DFT results

r2SCAN meta-GGA run on Ni2Pd9CdTe2 (P4/mmm) finished: E_f = -0.21 eV per atom